We ran r²SCAN+rVV10 on the etch step (*Si)(*SiH)2Si• + Br2(g) → (*Si)(*SiH)2SiBr + Br(g) (the dangling bond taking Br from Br2) on Si(110) surface with each topmost Si atom bonded to one H atom (1.25 nm² supercell) and found that its length of the new Si-Br bond in the product is 2.26 Å.